First-principles data

H(i)× in hexagonal zirconium nitride (space group No. 194) (36-atom cell) was studied in DFT (PBE), where its greatest distance moved by any host atom equals 0.046 angstrom.